Y6In2O [Fm-3m] was studied in TM, where its volume equals 24.8 Å³ per atom.
Within HISS, hexagonal Cu6InSn intermetallic [P-6m2] is found to have a volume of 14.2 Å³ per atom.
hexagonal ZrAgGa intermetallic [P63/mmc] was studied in PBEsol, where its volume equals 17.8 Å³ per atom.
Ag2ZnSnSTe3 [Cm] (+2% biaxial strain in the (001) plane) was studied in r²SCAN, where its volume equals 30.0 Å³ per atom.
orthorhombic Ru4O5 (ruthenium oxide) [Cmcm] was studied in r²SCAN+rVV10, where its volume equals 10.4 Å³ per atom.
W3Pb [Pm-3n] (+0.5% biaxial strain in the (111) plane) was studied in PBEsol, where its volume equals 17.1 Å³ per atom.
Within PET-OMat-S (machine-learned potential), rhombohedral Ta4C3P [R-3m] is found to have a volume of 12.5 Å³ per atom.
orthorhombic MgHg2Zn3Te6 (magnesium mercury zinc telluride) [Pmm2] (at 2 gigapascals) was studied in PET-OMAD-S (machine-learned potential), where its volume equals 29.7 Å³ per atom.